Computed values

Compound, Symmetry, Method, EFG tensor eigenvalue Vzz for La [×10²¹ V/m²], η of the EFG at La, Absolute value of eQV_zz/h at the lanthanum nucleus [MHz], Frequency of the uppermost La NQR line [MHz], EFG tensor eigenvalue Vzz for Co [×10²¹ V/m²], η of the EFG at Co
LaCoSb, "Cmcm, orthorhombic", r²SCAN, 4.27, 0.75, 21.3, 4.29, 5.33, 0.39